Calculated properties

r2SCAN run on ThCu2Sn2 [P4/nmm] finished: bulk modulus K = 102 GPa
r2SCAN run on Nb4H7 [P-43m] finished: total magnetic moment per atom = 0.00 μ_B/atom
r2SCAN run on ScNiSn [P6_3mc] finished: formation enthalpy = -0.63 eV per atom
r2SCAN run on AcCdInO4 [Pnma] finished: volumetric mass density = 8.54 g/cm3, energy above the lowest-energy combination of other phases = 127 meV atom⁻¹, cohesive energy = 4.85 eV per atom
r2SCAN run on YPtSi [P-62m] finished: total magnetic moment per atom = 0.00 μ_B/atom
r2SCAN run on Si3O5F2 [Ama2] finished: average volume per atom = 23.1 A^3/atom
PBE+U run on Cr2SiO4 [P-1] finished: formation enthalpy = -2.43 eV per atom
r2SCAN+rVV10 run on CaNi4As4 [P4/mmm] finished: total magnetic moment per atom = 0.00 μ_B/atom